DFT results

r²SCAN predicts that cubic La4Zn2O [#227] has a ratio of the second-largest to the largest principal plasma energy of 1, a solar absorptance of a flat surface of 36 %, a visible light transmission (VLT) at 200 nm film thickness of 0.00 %, a plasmonic figure of merit −ε′/ε″ at 555 nm of 0.63, a reflectivity R(λ = 555 nm) of 64 % and an absolute reflectance anisotropy between polarizations at 555 nm of 0 points.
r²SCAN predicts that Ti3MoGa2 [Cmmm] has a ratio of the second-largest to the largest principal plasma energy of 0.97, a solar absorptance of a flat surface of 44 %, a visible light transmission (VLT) at 10 nm film thickness of 16 %, a plasmonic figure of merit −ε′/ε″ at 633 nm of 0.00, a reflectivity R(λ = 633 nm) of 54 % and an absolute reflectance anisotropy between polarizations at 633 nm of 8 points.
r²SCAN gives cubic Co2TiSi [#225] a ratio of the second-largest to the largest principal plasma energy of 1, a solar absorptance of a flat surface of 55 %, a visible light transmission (VLT) at 10 nm film thickness of 25 %, a plasmonic figure of merit −ε′/ε″ at 633 nm of 0.00, a reflectivity R(λ = 633 nm) of 43 % and an absolute reflectance anisotropy between polarizations at 633 nm of 0 points.
r²SCAN predicts that orthorhombic ErWC2 [#62] has a ratio of the second-largest to the largest principal plasma energy of 0.87, a solar absorptance of a flat surface of 50 %, a visible light transmission (VLT) at 10 nm film thickness of 26 %, a plasmonic figure of merit −ε′/ε″ at 633 nm of 0.00, a reflectivity R(λ = 633 nm) of 48 % and an absolute reflectance anisotropy between polarizations at 633 nm of 9 points.
r²SCAN predicts that shandite Co3In2S2 (remark: only rough, in a semimetal) has a ratio of the second-largest to the largest principal plasma energy of 0.94.
r²SCAN predicts that rhombohedral HoRh3Ge7 [#167] has a ratio of the second-largest to the largest principal plasma energy of 1, a solar absorptance of a flat surface of 46 %, a visible light transmission (VLT) at 10 nm film thickness of 17 %, a plasmonic figure of merit −ε′/ε″ at 633 nm of 0.00, a reflectivity R(λ = 633 nm) of 53 % and an absolute reflectance anisotropy between polarizations at 633 nm of 1 points.
r²SCAN gives monoclinic Sr2PtZn3 [#8] a ratio of the second-largest to the largest principal plasma energy of 0.82, a solar absorptance of a flat surface of 35 %, a visible light transmission (VLT) at 10 nm film thickness of 40 %, a plasmonic figure of merit −ε′/ε″ at 633 nm of 0.80, a reflectivity R(λ = 633 nm) of 63 % and an absolute reflectance anisotropy between polarizations at 633 nm of 27 points.
r2SCAN+rVV10 predicts that trigonal Bi2Ga2Se5 [#164] (remark: only rough, in a semimetal) has a ratio of the second-largest to the largest principal plasma energy of 1.